Simulation summary

compound	space group	case	method	result
cubic perovskite SrNbO3	Pm-3m	-2.25% biaxial strain in the (110) plane	SevenNet-l3i5 (machine-learned potential)	total energy per atom referenced to zero strain 11.95 meV atom⁻¹; average in-plane normal stress (+ tensile, − compressive) -6.442 GPa
CuPt-ordered GaAs0.5Sb0.5	-	biaxial ε∥ = -2.25%, (0001) plane	PET-OMat-S (machine-learned potential)	total energy per atom referenced to zero strain 10.21 meV atom⁻¹; average in-plane normal stress (+ tensile, − compressive) -2.781 GPa
Hf2TiGeO8	P2	uniaxial strain ∥ [001]: +1.5%, transverse dimensions constant	GGA-PBEsol	total energy per atom referenced to zero strain 1.664 meV atom⁻¹; uniaxial stress (tension positive) 3.220 GPa
SrBaRhO4	I4mm	-1.2% biaxial strain in the (001) plane	PET-OMat-S (machine-learned potential)	total energy per atom referenced to zero strain 3.159 meV atom⁻¹; average in-plane normal stress (+ tensile, − compressive) -2.909 GPa